Simulation summary

Calculations on a surface Ru atom (bonded to 9 Ru, and to C of the adsorbate; 0.1 Å above the adsorbate-free surface's top heavy atom; one of 2 alike) beside intact adsorbed benzotriazole on adsorbate-free Ru(0001) (coverage 0.99 × 10¹⁴ cm⁻²) with r2SCAN ΔSCF on r2SCAN+rVV10 geometries (remark: its lab check passed, but had no case like this) yield a Ru 3d5/2 binding energy (referenced to the Fermi level, calibrated to one measured line) of 279.57 eV, a Ru 3d5/2 binding energy shift relative to the substrate peak of -0.42 eV, a Ru 3d5/2 initial-state shift vs. the substrate line of -0.37 eV and a ΔBE_final(Ru 3d5/2) vs. substrate peak of -0.05 eV.